{"compound": "amorphous MoO3 with 4.1 OH per nm² (a model of molybdenum's native oxide)", "system": "reaction O-H* + MoOF4 → O-MoF4(OH)*, 1.46 nm² cell", "method": "r²SCAN+rVV10", "remark": "this method missed its lab check on barriers; from a constrained structure, not a true saddle; one patch of a glass that a learned potential made", "energy barrier with respect to the adsorbed state [eV]": 0.94, "transition-state energy relative to the separated reactants [eV]": -0.13}
{"compound": "bare (100) face of TiN", "system": "reaction Mo(PhEt)2 → C16H19Mo* + H* (by C-H scission, with the H going to the surface's N; Mo(PhEt)2 = bis(ethylbenzene)molybdenum), 1.16 nm² cell", "method": "rev-vdW-DF2//r²SCAN+rVV10", "remark": "r2SCAN+rVV10 missed its lab check on barriers; crowded by its periodic images", "energy barrier with respect to the adsorbed state [eV]": 1.17}
{"compound": "H-terminated Si(110) (one H per surface Si atom)", "system": "etch step (*Si)(*SiH)2SiH + H2(g) → (*Si)(*SiH)SiH2 + *SiH2 (H2 breaking the Si-Si chain bond), 1.25 nm² cell", "method": "HSE06-D3(BJ)//r²SCAN+rVV10 with a ωB97M-V cluster correction", "remark": "r2SCAN+rVV10 missed its lab check on barriers", "reaction barrier measured from the adsorbed initial state [eV]": 3.13, "transition-state energy relative to the separated reactants [eV]": 3.09, "ΔE‡_rev [eV]": 2.43}
{"compound": "bare W(110)", "system": "reaction Mo(PhEt)2 → C16H19Mo* + H* (by C-H scission; Mo(PhEt)2 = bis(ethylbenzene)molybdenum) at a full inhibitor layer of bis(dimethylamino)dimethylsilane (bound by SiMe2(NMe2)2 → SiC4H12N* + C2H6N*; 1.3 per nm²), less one molecule per cell,, 1.48 nm² cell", "method": "rev-vdW-DF2//r²SCAN+rVV10", "remark": "not checked against measurements; crowded by its periodic images", "energy barrier with respect to the adsorbed state [eV]": 0.52}
{"compound": "Cu(100), with half a layer of Cl in fourfold hollows (c(2×2))", "system": "reaction SiMe3(NMe2) → C5H14NSi* + H* (by C-H scission, on the surface's metal atoms; SiMe3(NMe2) = (dimethylamino)trimethylsilane), 1.01 nm² cell", "method": "rev-vdW-DF2//r²SCAN+rVV10", "remark": "r2SCAN+rVV10 missed its lab check on barriers", "energy barrier with respect to the adsorbed state [eV]": 1.51, "transition-state energy relative to the separated reactants [eV]": 0.96}
{"compound": "bare tetragonal W2N(001), of the β-Mo2N type", "system": "reaction MoO2Cl2 → MoO2Cl* + Cl*, 1.46 nm² cell", "method": "optB88-vdW//r²SCAN+rVV10", "remark": "r2SCAN+rVV10 missed its lab check on barriers; a lower path may exist; its electronic state is in doubt; the slab has a lower form", "energy barrier with respect to the adsorbed state [eV]": 0.44, "transition-state energy relative to the separated reactants [eV]": -5.59}
{"compound": "amorphous WO3 with 4.1 OH per nm² (a model of tungsten's native oxide)", "system": "reaction [C4H12NSi]H* + Hf(NMe2)4 → [C4H12NSi]Hf(NMe2)3* + HNMe2 (Hf(NMe2)4 = tetrakis(dimethylamido)hafnium) at a full inhibitor layer of bis(dimethylamino)dimethylsilane (bound by SiMe2(NMe2)2 + 2 H* → SiC4H13N* + C2H7N; 2.0 per nm²), 1.46 nm² cell", "method": "ωB97M-V//r²SCAN+rVV10", "remark": "not checked against measurements; a structure isn't fully relaxed; from a constrained structure, not a true saddle; one patch of a glass that a learned potential made; the reference layer relaxed to a lower form", "energy barrier with respect to the adsorbed state [eV]": 1.33}
{"compound": "a-SiO2 with a free-OH surface coverage of 1.4 groups/nm²", "system": "etch step (*O)SiF3 + HF(g) + H2O(g) → *OH + H2O(g) + SiF4(g) (HF breaking the last Si-O back bond, with H2O as the proton's relay; once the site has reacted with 2 HF), at the Si that starts bonded to F at 1.56, F at 1.57, F at 1.58 and O at 1.59 Å, whose 1.59 Å bond breaks, 1.45 nm² cell", "method": "HSE06-D3(BJ)//r²SCAN+rVV10", "remark": "r2SCAN+rVV10 missed its lab check on barriers; a higher saddle may lie on the way; a lower adsorbed state, with the proton already passed, may exist; one patch of a glass that a learned potential made; one site of one small amorphous model; the saddle covers only a later part of the step; the surface is metastable, as it has a lower form", "reaction barrier measured from the adsorbed initial state [eV]": 1.09, "effective activation energy E_a,eff (largest rise from any state to any subsequent state, desorption included) [eV]": 1.58}
{"compound": "a-HfO2 with a surface OH coverage of 6.7 per nm²", "system": "reaction Ru(tmm)(CO)3 → Ru(tmm)(CO)2* + CO (Ru(tmm)(CO)3 = tricarbonyl(trimethylenemethane)ruthenium), 1.19 nm² cell", "method": "ωB97M-V//r²SCAN+rVV10", "remark": "r2SCAN+rVV10 missed its lab check on barriers; one patch of a glass that a learned potential made", "energy barrier with respect to the adsorbed state [eV]": 1.64, "transition-state energy relative to the separated reactants [eV]": 0.71}
{"compound": "a-Si:H supercell of composition H12Si108 (hydrogen atomic fraction 10%)", "system": "reaction Si-Si + H2 → Si-H + H-Si of one molecule with one Si-Si bond, at one 2.43 Å bond picked for a low product, with the attacked Si bonded to 4 Si, and the leaving Si to 4 Si at angles of 62°, 91° and 119° to the bond", "method": "r²SCAN+rVV10", "remark": "barely checked against measurements; a learned potential made the glass; probably about 0.2 eV too low, to judge by coupled cluster on molecules; the highest of 2 saddles; a higher saddle may lie on the way", "E_TS − E(lowest state of the molecule beside the bond) [eV]": 1.13}
{"compound": "wurtzite ZnO(0001) with a bridging hydroxyl coverage of 5.6 OH/nm²", "system": "reaction O-H* + SnI4 → O-SnI3* + HI (first ligand exchange), 1.08 nm² cell", "method": "HSE06-D3(BJ)//r²SCAN+rVV10", "remark": "r2SCAN+rVV10 missed its lab check on barriers; the polar slab has an unscreened field", "forward barrier from an intermediate state [eV]": 2.55, "transition-state energy relative to the separated reactants [eV]": -1.40, "backward barrier from an intermediate [eV]": 1.03, "E_a,overall incl. desorption (largest energy increase from any state to a later one) [eV]": 2.63}
{"compound": "H-terminated Ge(111) (one H per surface Ge atom)", "system": "etch step (*Ge)3GeH + H2O(g) → (*Ge)2GeH(OH) + *GeH (H2O breaking the Ge-Ge back bond), 1.25 nm² cell", "method": "HSE06-D3(BJ)//r²SCAN+rVV10", "remark": "r2SCAN+rVV10 missed its lab check on barriers", "reaction barrier measured from the adsorbed initial state [eV]": 2.12, "transition-state energy relative to the separated reactants [eV]": 2.01, "ΔE‡_rev [eV]": 0.97, "overall activation barrier ΔE‡ (largest uphill difference between any state and a subsequent one) [eV]": 2.12}
{"compound": "clean TiO2-terminated (001) surface of tetragonal SrTiO3", "system": "etch step *TiF + HF(g) → *TiF-F + H (on 1 O) (HF splitting its H-F bond; once the site has reacted with 1 HF), 1.21 nm² cell", "method": "HSE06-D3(BJ)//r²SCAN+rVV10", "remark": "not checked against measurements; a barrierless path may exist; a higher saddle may lie on the way; a lower path may exist; a surface atom is also pulled from its site", "reaction barrier with respect to the adsorbed reactant [eV]": 1.10, "transition-state energy relative to the separated reactants [eV]": 0.16, "backward reaction barrier [eV]": 1.01}
{"compound": "Si0.5Ge0.5(100)-(2×1), with one F on each dimer atom", "system": "etch step (*Si)2(*SiF)GeF + F(g) → (*Si)2GeF2 + *SiF• (F• breaking the Ge-Si dimer bond, from the Ge side), at a site where one Ge atom starts bonded to F at 1.74, Si at 2.40, Si at 2.41, Si at 2.46 Å, 1.22 nm² cell", "method": "RPBE//r²SCAN+rVV10", "remark": "r2SCAN+rVV10 missed its lab check on barriers; a barrierless path may exist; its electronic state is in doubt; one random arrangement of the alloy; semilocal DFT tends to lower or remove radicals' barriers", "energy barrier from the start of the reaction path [eV]": 0.16, "transition-state energy relative to the separated reactants [eV]": -2.53, "backward reaction barrier [eV]": 0.27}
{"compound": "OH-terminated amorphous InGaZnO4 (6.9 OH/nm²)", "system": "reaction O-Ga(NMe2)2* + H2O → O-Ga(NMe2)(OH)* + HNMe2 (co-reactant's ligand exchange; following O-H* + Ga(NMe2)3 → O-Ga(NMe2)2* + HNMe2; the grafted Ga is bonded to one O and one OH of the surface), 1.16 nm² cell", "method": "ωB97M-V//r²SCAN+rVV10", "remark": "r2SCAN+rVV10 missed its lab check on barriers; a higher saddle may lie on the way; a lower path may exist; one patch of a glass that a learned potential made", "activation energy with respect to the adsorbed reactant [eV]": 0.79, "transition-state energy relative to the separated reactants [eV]": 0.16, "barrier for the back reaction of the adsorbed products [eV]": 0.64}
{"compound": "β-Si3N4(0001) with a NH2 coverage of 6.0 nm⁻² and a NH coverage of 6.0 nm⁻²", "system": "etch step (*N)2(*NH)Si(NH2) + H2O(g) → (*N)(*NH)Si(NH2)(OH) + *NH (H2O breaking the Si-N back bond (to *N)), 1.50 nm² cell", "method": "rev-vdW-DF2//r²SCAN+rVV10", "remark": "r2SCAN+rVV10 missed its lab check on barriers; the saddle may be that of another motion", "reaction barrier with respect to the adsorbed reactant [eV]": 2.13, "transition-state energy relative to the separated reactants [eV]": 1.69, "backward reaction barrier [eV]": 0.62}
{"compound": "amorphous Al2O3 with 7.2 OH per nm²", "system": "reaction SiH4 → SiH3* + H*, 1.11 nm² cell", "method": "rev-vdW-DF2//r²SCAN+rVV10", "remark": "r2SCAN+rVV10 missed its lab check on barriers; includes a surface proton's move; one patch of a glass that a learned potential made; the slab has a lower form", "energy barrier with respect to the adsorbed state [eV]": 0.94}
{"compound": "I-covered Co(0001) (1.2 I atoms per nm² on the terrace)", "system": "etch step *Co + *I → CoI(g) (the Co is an adatom, and takes I from the terrace), 0.84 nm² cell", "method": "r²SCAN+rVV10", "remark": "not checked against measurements; a higher saddle may lie on the way", "activation energy E_a [eV]": 0.16, "E_TS − E_products(ads) [eV]": 0.14}
{"compound": "clean Si(001)-2×1 with one Sb atom just underneath the site", "system": "reaction SiH3CH3(g) → SiH2CH3* + H* (dissociative adsorption) at the two atoms of one dimer (bare Si and bare Si), 2.36 nm² cell", "method": "r²SCAN+rVV10", "remark": "this method missed its lab check on barriers", "activation energy with respect to the adsorbed reactant [eV]": 0.34, "transition-state energy relative to the separated reactants [eV]": -0.25, "backward reaction barrier [eV]": 1.94}
{"compound": "0.25 ML O(hcp)/Ru(0001) in the (2×2) phase", "system": "reaction MoF6 → MoF5* + F*, 1.01 nm² cell", "method": "r²SCAN+rVV10", "remark": "this method missed its lab check on barriers", "energy barrier with respect to the adsorbed state [eV]": 0.05, "transition-state energy relative to the separated reactants [eV]": -1.23}
{"compound": "clean 2×1 Si(001) with all top-layer sites occupied by arsenic", "system": "reaction N (adatom) + As (top layer) → N (top layer) + As (adatom) (an adatom's exchange into the top layer), 2.36 nm² cell", "method": "HSE06-D3(BJ)//r²SCAN+rVV10", "remark": "not checked against measurements", "forward barrier from an intermediate state [eV]": 0.71, "backward reaction barrier [eV]": 1.47}
{"compound": "MgCl2(10-14)", "system": "ligand transfer Cl* + H(Me2amd) → Me2amd* + HCl (Me2amd = N,N'-dimethylacetamidinate), which hands Me2amd to a top Mg atom (originally bonded to 5 Cl), 1.56 nm² cell", "method": "RPBE//r²SCAN+rVV10", "remark": "r2SCAN+rVV10 missed its lab check on barriers; a lower path may exist; the saddle may be that of another motion", "reaction barrier with respect to the adsorbed reactant [eV]": 2.12, "transition-state energy relative to the separated reactants [eV]": 1.55, "E_TS − E_products(ads) [eV]": 0.17}
{"compound": "Hf2Si2O5N2 with an amorphous structure", "system": "reaction Hf-N + NH3 → Hf-NH2 + H-N of one molecule with one Hf-N bond, at one 2.33 Å bond picked as typical, with the attacked Hf bonded to 6 O and 1 N, and the leaving N to 1 Si and 3 Hf at angles of 90°, 101° and 114° to the bond", "method": "PBE0-D3(BJ) on r²SCAN+rVV10 geometries", "remark": "barely checked against measurements; a learned potential made the glass; other bonds change too; probably about 0.2 eV too low, to judge by coupled cluster on molecules; the search is unsure in glasses with a metal; includes the molecule's move from another atom, where it may react more easily", "E_TS − E(lowest state of the molecule beside the bond) [eV]": 1.16}
{"compound": "OH-functionalized (0001) surface of 4H-SiC (one Si–OH bond per top Si atom)", "system": "etch step (*C)3Si(OH) + HF(g) + H2O(g) → (*C)3SiF + H2O(g) + H2O(g) (HF replacing OH, with H2O as the proton's relay), 0.98 nm² cell", "method": "rev-vdW-DF2//r²SCAN+rVV10", "remark": "r2SCAN+rVV10 missed its lab check on barriers; on the hexagonally stacked one of this polytype's two terraces", "reaction barrier measured from the adsorbed initial state [eV]": 1.53, "transition-state energy relative to the separated reactants [eV]": 0.57, "transition-state energy relative to the adsorbed products [eV]": 1.71}